DFT results

| crystal | symmetry | system | theory | remark | result |
|---|---|---|---|---|---|
| NiRu | P4/mmm | - | PET-OMat-S (machine-learned potential) | - | lowest optical phonon at the zone centre (negative if imaginary) 180.5 cm⁻¹ |
| anti-La2O3-type Mg3Sb2 | - | under biaxial strain of -3% in the (10-10) plane, other dimensions fixed | SevenNet-0+D3(BJ) (machine-learned potential) | - | lowest optical phonon at the zone centre (negative if imaginary) 81.82 cm⁻¹ |
| WC-type VN | - | - | PBEsol | - | lowest optical phonon at the zone centre (negative if imaginary) 574.6 cm⁻¹ |
| AlGa2ScN4 | Pm | - | PET-MAD-S 1.6 (machine-learned potential) | - | lowest optical phonon at the zone centre (negative if imaginary) 137.1 cm⁻¹ |
| Zn6HgCdS8 | P3m1 | - | PET-OMAD-S (machine-learned potential) | - | lowest optical phonon at the zone centre (negative if imaginary) 20.32 cm⁻¹ |
| Si | C2/m | +1.6% biaxial strain in the (001) plane | r²SCAN | - | lowest optical phonon at the zone centre (negative if imaginary) 104.8 cm⁻¹ |
| AcH2 | Fm-3m | -0.75% uniaxial deformation along [111] | r²SCAN | - | lowest optical phonon at the zone centre (negative if imaginary) 785.9 cm⁻¹ |
| Ga4Te2SeS | P3m1 | - | PET-MAD-S 1.6+D3(BJ) (machine-learned potential) | - | lowest optical phonon at the zone centre (negative if imaginary) 20.72 cm⁻¹ |
| Si2GeSn | P-4m2 | +2.4% (001) biaxial strain | GFN1-xTB (tight binding) | - | lowest optical phonon at the zone centre (negative if imaginary) 48.30 cm⁻¹ |
| ZnCdMgO3 | P3m1 | +4.5% uniaxial deformation along [0001] | PBE | - | lowest optical phonon at the zone centre (negative if imaginary) 62.62 cm⁻¹ |
| NiCoMo2 | Pmmm | - | PET-OMat-S (machine-learned potential) | - | lowest optical phonon at the zone centre (negative if imaginary) 106.2 cm⁻¹ |
| TaSi6C7 | R3m | - | PET-OMat-S (machine-learned potential) | - | lowest optical phonon at the zone centre (negative if imaginary) 63.58 cm⁻¹ |
| Ni2FeMn | Pmmm | - | PET-OMat-S (machine-learned potential) | not the ground state; doubtful: it relaxed to a cell whose proportions differ from the given one's by over 8% | lowest optical phonon at the zone centre (negative if imaginary) 145.4 cm⁻¹ |
| NbTaAg2O6 | R-3 | - | PBEsol | - | lowest optical phonon at the zone centre (negative if imaginary) -106.0 cm⁻¹; mean electronic relative permittivity 7.675; long-wavelength refractive index (mean over directions) 2.770 |
| In6P5As | C222 | under biaxial strain of -2.4% in the (001) plane, other dimensions fixed | PBE | - | lowest optical phonon at the zone centre (negative if imaginary) 52.96 cm⁻¹ |
| SnPbK2Cl6 | P4/mmm | - | PET-MAD-S 1.6 (machine-learned potential) | - | lowest optical phonon at the zone centre (negative if imaginary) -64.26 cm⁻¹ |